Si$_\text{Hf}$-Vac$_\text{Hf}$ in baddeleyite-type hafnium dioxide (in the lowest form on its migration path) was studied in DFT-PBEsol (remark: a rival form or path lies close; not checked against measurements), where its lowest principal elastic dipole moment at charge -4 and E$_F$ = E$_v$ (positive sign: defect expands the lattice) equals 5.2 eV, its P$_2$ (principal elastic dipole components ordered P$_1$ ≤ P$_2$ ≤ P$_3$, positive = expansive), q = -4, E$_F$ = E$_{VBM}$ equals 10.5 eV and its largest eigenvalue of the defect force-dipole tensor at charge -4, with the Fermi level at the valence band edge (positive when the defect expands the lattice) equals 25.3 eV.
Within DFT-HSE06, the Cl$_\text{C}$ defect in 4H-carborundum (in its lowest form at each charge) (remark: not checked against measurements) is found to have a lowest principal elastic dipole moment at charge +3 and E$_F$ = E$_v$ (positive sign: defect expands the lattice) of 5.0 eV, a P$_2$ (principal elastic dipole components ordered P$_1$ ≤ P$_2$ ≤ P$_3$, positive = expansive), q = +3, E$_F$ = E$_{VBM}$ of 19.4 eV and a largest eigenvalue of the defect force-dipole tensor at charge +3, with the Fermi level at the valence band edge (positive when the defect expands the lattice) of 19.4 eV.